Simulation summary

Compound	Symmetry	Case	Functional	Remark	Result
BaCa₃Ag₄Se₂Te₂F₄	#107	-	SevenNet-l3i5 (machine-learned potential)	-	heat of formation -2.0 eV atom⁻¹
LuBiO₃	#161	(112̄0) surface, slab thickness = 11.8 Å	r2SCAN	-	ionisation energy 5.9 eV
In₃Al₂P₅	#8	-	PET-MAD-S 1.6 (machine-learned potential)	-	θD from elastic constants 351.8 K
CsRbCd2Sb2	P4mm	Te substituting for Sb (site 1 of 2), 1 in 8	vdW-DF2	-	electronic DOS in a window of about ±0.4 eV centered on the Fermi energy 0.106 states/eV per atom
TaWRu₆	#123	Bᵢ⁰ center, 32-atom simulation cell	r2SCAN+SOC	-	electronic DOS in a window of about ±0.4 eV centered on the Fermi energy 0.867 states/eV per atom
ZrTiCoPd	P4mm	(110) surface, 6.3 Å film	HSE06	-	electronic DOS in a window of about ±0.2 eV centered on the Fermi energy 0.672 states/eV per atom
MnAu₈Cu₂	#12	(110) surface, slab thickness = 7.7 Å	PBEsol	-	electronic DOS in a window of about ±0.2 eV centered on the Fermi energy 0.377 states/eV per atom; DOS spin polarization near EF -9.67 %
Nb₂Pd₉Bi	#123	W_Nb center, 1 in every 4 substituted	r2SCAN+SOC	-	electronic DOS in a window of about ±0.4 eV centered on the Fermi energy 0.741 states/eV per atom
Rh₃Pt₅	#139	V_Pt⁰ center (next to 6 Pt and 6 Rh), 32-atom simulation cell	N12	-	electronic DOS in a window of about ±0.4 eV centered on the Fermi energy 1.612 states/eV per atom
TiNi₂Cu	#123	(110) surface, slab thickness = 4.3 Å	vdW-DF3-opt1	-	electronic DOS in a window of about ±0.2 eV centered on the Fermi energy 0.537 states/eV per atom
Ti₃MnRh₄	#123	V_Ti⁰ center (next to 4 Mn, 8 Rh and 2 Ti), 32-atom host supercell, chemical potentials taken from the elemental phases	PBEsol	not the ground state	E_f 2.7 eV
Rb2KAu3Bi2	R-3m	neutral Au vacancy, 32-atom cell, from the pure elements	r2SCAN	doubtful	E_f 0.7 eV